H-substituted R3m InGaZnO₄ (O-site fraction 1.56%, dopant density 7.7×10²⁰ cm⁻³), crystal with Ga and Zn in separate layers, periodic array of neutral dopants, site beside 1 Ga and 3 Zn, at the undoped r2SCAN lattice, no spin-orbit coupling / LAK on r2SCAN geometries (remark: the same calculation in HSE06 missed its lab check; the Fermi level is uncertain) / Fermi level above the valence band edge 2.989 eV / rise of the absorption edge 1.019 eV
Si₃Ge in the P-4m2 structure with 2.08% substitution of Ge by Sb (2.5×10²⁰ cm⁻³), ordered alloy, periodic dopants in charge state q = 0, undoped lattice parameters from r2SCAN, w/o SOC / DFT (r2SCAN) (remark: the same calculation in HSE06 missed its lab check; the sampled k-points may miss some valleys) / Fermi level above the valence band edge 0.775 eV / optical effective mass of the electrons 0.433 m_e / unscreened plasma energy 0.894 eV
SiGe (F-43m) with P replacing 1.56% of the Si atoms (3.7×10²⁰ cm⁻³), ordered alloy, periodic dopants in charge state q = 0, undoped lattice parameters from r2SCAN, w/o SOC / DFT (r2SCAN) (remark: the same calculation in HSE06 missed its lab check) / Fermi level above the valence band edge 0.898 eV / optical effective mass of the electrons 0.346 m_e / unscreened plasma energy 1.21 eV
3C-SiC (F-43m) with P on 1.56% of the Si sites (7.6×10²⁰ cm⁻³), periodic array of neutral dopants, at the undoped r2SCAN lattice, no spin-orbit coupling / HSE06 on r2SCAN geometries (remark: this method missed its lab check) / Fermi level above the valence band edge 2.613 eV / optical effective mass of the electrons 0.335 m_e / unscreened plasma energy 1.76 eV
phosphorus-doped Si₃Ge (space group P-4m2) at a dopant concentration of 1.5×10²¹ cm⁻³ (4.17% of the silicon sites), ordered alloy, periodic array of neutral dopants, site beside 4 Si, at the undoped r2SCAN lattice, site symmetry -42m, no spin-orbit coupling / DFT (r2SCAN) (remark: the same calculation in HSE06 missed its lab check; another form is close in energy, and other methods may prefer it; the sampled k-points may miss some valleys) / Fermi level above the valence band edge 1.113 eV / optical effective mass of the electrons 0.477 m_e / unscreened plasma energy 2.09 eV
InAs (F-43m) with Te replacing 3.7% of the As atoms (6.6×10²⁰ cm⁻³), neutral dopant repeated periodically, cell clamped at the dopant-free r2SCAN+rVV10 lattice, SO coupling ignored / HSE06 on r2SCAN geometries (remark: this method missed its lab check; the sampled k-points may miss some valleys) / Fermi level above the valence band edge 1.785 eV / rise of the absorption edge 1.513 eV / optical effective mass of the electrons 0.233 m_e / unscreened plasma energy 1.98 eV
4H-SiC (P63mc) doped with arsenic to 1.0×10²¹ cm⁻³ (2.08% of the silicon sites), periodic neutral impurity centers of 3m symmetry, pseudo-cubic site with a first shell of 4 C, pristine r2SCAN lattice vectors, non-SOC calculation / TASK on r2SCAN geometries (remark: the same calculation in HSE06 missed its lab check; another form is close in energy, and other methods may prefer it) / Fermi level above the valence band edge 3.269 eV / optical effective mass of the electrons 0.450 m_e / unscreened plasma energy 1.76 eV
GaN (P63mc) with Si on 2.78% of the Ga sites (1.2×10²¹ cm⁻³), periodic array of neutral dopants, at the undoped r2SCAN lattice, no spin-orbit coupling / HSE06 on r2SCAN geometries (remark: this method missed its lab check) / Fermi level above the valence band edge 4.422 eV / rise of the absorption edge 1.422 eV / optical effective mass of the electrons 0.440 m_e / unscreened plasma energy 1.96 eV
P6₃mc phase of ZnO with 2.08% of its zinc atoms replaced by antimony (8.8×10²⁰ cm⁻³), periodically repeated neutral impurity with 3m point symmetry, at the pure host's r2SCAN lattice constants, SOC not included / TASK on r2SCAN geometries (remark: the same calculation in HSE06 missed its lab check; another form is close in energy, and other methods may prefer it) / Fermi level above the valence band edge 3.029 eV / rise of the absorption edge 1.081 eV / optical effective mass of the electrons 0.485 m_e / unscreened plasma energy 1.58 eV
Si-substituted R3m InGaZnO₄ (In-site fraction 6.25%, dopant density 7.7×10²⁰ cm⁻³), layered Ga/Zn ordering, periodically repeated neutral impurities, r2SCAN lattice of the pure host crystal, spin-orbit coupling not included / LAK on r2SCAN geometries (remark: the same calculation in HSE06 missed its lab check) / Fermi level above the valence band edge 2.866 eV / rise of the absorption edge 0.896 eV / optical effective mass of the electrons 0.399 m_e / unscreened plasma energy 1.63 eV
ZnO (P63mc) with Lu on 6.25% of the Zn sites (2.6×10²¹ cm⁻³), periodic array of neutral dopants, at the undoped r2SCAN lattice, no spin-orbit coupling / LAK on r2SCAN geometries (remark: the same calculation in HSE06 missed its lab check) / Fermi level above the valence band edge 3.172 eV / rise of the absorption edge 1.936 eV / optical effective mass of the electrons 0.579 m_e / unscreened plasma energy 2.51 eV
Ge-site P-doped Si₃Ge (P-4m2, P/(P+Ge) = 6.25%, N_P = 7.5×10²⁰ cm⁻³), ordered alloy, periodic dopants in charge state q = 0, undoped lattice parameters from r2SCAN, w/o SOC / HSE06 on r2SCAN geometries (remark: this method missed its lab check; the sampled k-points may miss some valleys) / Fermi level above the valence band edge 1.285 eV / optical effective mass of the electrons 0.435 m_e / unscreened plasma energy 1.55 eV
Si₃Ge in the P-4m2 structure with 3.12% substitution of Ge by Sb (3.8×10²⁰ cm⁻³), ordered alloy, periodic dopants in charge state q = 0, undoped lattice parameters from r2SCAN, w/o SOC / DFT (r2SCAN) (remark: the same calculation in HSE06 missed its lab check; the sampled k-points may miss some valleys) / Fermi level above the valence band edge 0.814 eV / optical effective mass of the electrons 0.429 m_e / unscreened plasma energy 1.10 eV
InGaZnO₄ in the R3m structure with 25% Hf occupancy of the Ga positions (dopant density 3.1×10²¹ cm⁻³), layered Ga/Zn ordering, periodically repeated neutral impurities, r2SCAN lattice of the pure host crystal, spin-orbit coupling not included / HSE06 on r2SCAN geometries (remark: this method missed its lab check; the Fermi level is uncertain) / Fermi level above the valence band edge 4.953 eV / rise of the absorption edge 1.964 eV
SnO₂:Nb (P42/mnm, 2.08% of Sn sites, [Nb] = 5.7×10²⁰ cm⁻³), non-SOC calculation, ordered array of neutral impurities, host at its undoped r2SCAN lattice constants / LAK on r2SCAN geometries (remark: the same calculation in HSE06 missed its lab check; dopant states pin the Fermi level, so the carrier count is an estimate) / Fermi level above the valence band edge 2.957 eV / rise of the absorption edge 0.878 eV / optical effective mass of the electrons 0.337 m_e / unscreened plasma energy 1.32 eV
4H-SiC (P63mc) doped with 7.6×10²⁰ cm⁻³ N (1.56% of the C sublattice), periodic neutral impurity centers of 3m symmetry, pseudo-cubic site with a first shell of 4 Si, pristine r2SCAN lattice vectors, non-SOC calculation / HSE06 on r2SCAN geometries (remark: this method missed its lab check; another form is close in energy, and other methods may prefer it; the Fermi level is uncertain) / Fermi level above the valence band edge 3.351 eV
InGaZnO₄ in the R3m structure with 11.1% Ti occupancy of the Zn positions (dopant density 1.4×10²¹ cm⁻³), layered Ga/Zn ordering, periodically repeated neutral impurities, r2SCAN lattice of the pure host crystal, spin-orbit coupling not included / TASK on r2SCAN geometries (remark: the same calculation in HSE06 missed its lab check; the Fermi level is uncertain) / Fermi level above the valence band edge 4.029 eV / rise of the absorption edge 1.369 eV
Si3Ge (P-4m2) with P on 1.56% of the Ge sites (1.9×10²⁰ cm⁻³), ordered alloy, periodic array of neutral dopants, at the undoped r2SCAN lattice, no spin-orbit coupling / DFT (r2SCAN) (remark: the same calculation in HSE06 missed its lab check; the sampled k-points may miss some valleys) / Fermi level above the valence band edge 0.760 eV / optical effective mass of the electrons 0.456 m_e / unscreened plasma energy 0.755 eV
InAs (F-43m) with Se replacing 1.56% of the As atoms (2.8×10²⁰ cm⁻³), neutral dopant repeated periodically, cell clamped at the dopant-free r2SCAN+rVV10 lattice, SO coupling ignored / DFT (r2SCAN) (remark: the same calculation in HSE06 missed its lab check; the sampled k-points may miss some valleys) / Fermi level above the valence band edge 1.319 eV / rise of the absorption edge 1.281 eV / optical effective mass of the electrons 0.236 m_e / unscreened plasma energy 1.27 eV
β-Ga₂O₃ (C2/m) with substitutional Si_Ga at a concentration of 3.2×10²¹ cm⁻³ (8.33% of Ga sites), periodic supercell, dopant charge state q = 0, site next to 4 O, undoped r2SCAN cell parameters, SOC not included / DFT (r2SCAN) (remark: the same calculation in HSE06 missed its lab check) / Fermi level above the valence band edge 4.781 eV / rise of the absorption edge 1.831 eV / optical effective mass of the electrons 0.605 m_e / unscreened plasma energy 2.69 eV
GaAs (F-43m) with Te replacing 1.56% of the As atoms (3.4×10²⁰ cm⁻³), non-SOC calculation, ordered array of neutral impurities, host at its undoped r2SCAN lattice constants / LAK on r2SCAN geometries (remark: the same calculation in HSE06 missed its lab check; the sampled k-points may miss some valleys) / Fermi level above the valence band edge 1.891 eV / rise of the absorption edge 0.520 eV / optical effective mass of the electrons 0.191 m_e / unscreened plasma energy 1.57 eV
ZnO (space group P63mc) doped with 2.6×10²¹ cm⁻³ Zr (6.25% of the Zn sublattice), non-SOC calculation, ordered array of neutral impurities, host at its undoped r2SCAN lattice constants / TASK on r2SCAN geometries (remark: the same calculation in HSE06 missed its lab check) / Fermi level above the valence band edge 4.019 eV / rise of the absorption edge 2.309 eV / optical effective mass of the electrons 0.711 m_e / unscreened plasma energy 3.20 eV
In₂O₃:F (Ia-3, 4.17% of O sites, [F] = 1.9×10²¹ cm⁻³), non-SOC calculation, ordered array of neutral impurities, host at its undoped r2SCAN lattice constants / TASK on r2SCAN geometries (remark: the same calculation in HSE06 missed its lab check) / Fermi level above the valence band edge 4.128 eV / rise of the absorption edge 1.492 eV / optical effective mass of the electrons 0.461 m_e / unscreened plasma energy 2.39 eV
3C-SiC (F-43m) with Te on 6.25% of the Si sites (3.0×10²¹ cm⁻³), periodic array of neutral dopants, at the undoped r2SCAN lattice, no spin-orbit coupling / DFT (r2SCAN) (remark: the same calculation in HSE06 missed its lab check; the Fermi level is uncertain) / Fermi level above the valence band edge 2.894 eV